With r2SCAN+rVV10, we obtain for Gd/Ta-codoped Hf0.5Zr0.5O2 in the antipolar Pbca phase, 6.25 cation% Gd and 6.25 cation% Ta (zero stress, one Hf14Zr14Gd2Ta2O64 special quasirandom structure (SQS)) a volume per cation site of 33.52 Å³. Calculations on Li-Ga co-doped h-BN-like ZnO (8.33% Li, 8.33% Ga of cation sites), constrained to be planar (zero stress, one Zn40Li4Ga4O48 special quasirandom structure (SQS)) with r2SCAN+rVV10 yield a volume per cation site of 22.09 Å³ and a c/a ratio of 1.299. With r2SCAN+rVV10, we obtain for polar orthorhombic (Pca21) ZrO2 with Lu on 3.12% of the cation sites and Nb on 3.12% of the cation sites (zero stress, one Zr30LuNbO64 special quasirandom structure (SQS)) a volume per cation site of 33.90 Å³ and a mean polar displacement of the anions from their fluorite sites of 0.288 Å. With r2SCAN+rVV10, we obtain for Ga-doped polar orthorhombic Hf0.5Zr0.5O2 (Pca2₁) with Ga on 6.25% of cation sites and charge-compensating vacancies on 1.56% of O sites ((001)-oriented film at 0% epitaxial strain, biaxial, one Hf15Zr15Ga2O63 special quasirandom structure, uniform switching in which polar layers become spacers and vice versa) a volume per cation site (at the transition state) of 33.38 Å³ and a calculated band gap (at the transition state) of 4.09 eV. Calculations on wurtzite AlN doped with 25% Y on the cation sites, with the dopants aligned in continuous columns along the c axis (σ = 0, Al36Y12N48 supercell) with r2SCAN+rVV10 yield a volume per cation site of 23.84 Å³, a c/a ratio of 1.556 and a mean internal parameter u of 0.3903. With r2SCAN+rVV10, we obtain for Ca/Ti co-substituted wurtzite AlN with cation-site fractions of 8.33% Ca and 8.33% Ti (film orientation (0001), -2% biaxial strain, Al40Ca4Ti4N48 simulation cell, one quasi-random structure) a volume per cation site of 21.43 Å³, a c/a ratio of 1.635, a mean internal parameter u of 0.3788 and a mean in-plane stress (positive if tensile) of -8.3 GPa. With r2SCAN+rVV10, we obtain for polar orthorhombic (Pca21) Hf0.5Zr0.5O2 with Ca on 3.12% of the cation sites and compensating vacancies on 1.56% of the O sites ((001) film at 0% biaxial strain, one quasi-random Zr16Hf15CaO63 cell, uniform polarization reversal with the polar and spacer layers swapping roles) a volume per cation site (at the transition state) of 33.72 Å³ and a calculated band gap (at the transition state) of 4.32 eV. With r2SCAN+rVV10, we obtain for Mg/Si co-substituted wurtzite AlN with cation-site fractions of 12.5% Mg and 12.5% Si (fully relaxed, one Al36Mg6Si6N48 SQS, lowest unconstrained polarization switching pathway found for 48 f.u.) a volume per cation site (at the transition state) of 21.28 Å³, a c/a ratio (at the transition state) of 1.621 and a calculated band gap (at the transition state) of 3.42 eV.